Crystal  Symmetry  Functional  Remark  Net moment [μB per atom]
ZnGeC  R-3m, no. 166  r²SCAN  -  0.00
AlC  P-3  r2SCAN+rVV10  -  0.00
KBa5Hf4RuTcO18  P2/m, no. 10  HSE  -  0.00
NaAuNb4Br4F24  P-1, no. 2  rev-vdW-DF2  -  0.00
GaZrO4  C2/m, no. 12  r²SCAN  -  0.00
ZrTa2O7  C2/c, no. 15  r²SCAN  -  0.00
Rb3AsSe4  Pnma, no. 62  HSE  -  0.00
Al(IO3)F2  P63, no. 173  r²SCAN  -  0.00
Ba2AgTaO5  Pnna, no. 52  r²SCAN  -  0.00
Zr3FeCo8Al4  Pm-3m, no. 221  r²SCAN  -  0.50
Zn5CN2  P3  r2SCAN+rVV10  -  0.00
PtAlO2  R-3m, no. 166  r²SCAN  -  0.00
Ni15S32  C2/m, no. 12  r²SCAN  -  0.05
KCuCl3 (potassium trichlorocuprate(II))  P42/mbc, no. 135  r2SCAN+U  -  0.00
Cu5O4F  P21, no. 4  r²SCAN  -  0.00
Al2NbWO4Cl8  C2/m, no. 12  r2SCAN+U+rVV10  the magnetic order is undecided  0.06